Calculated properties

LiSr3OsO6 (space group R-3c) by r²SCANh → energy of formation -2.48 eV per atom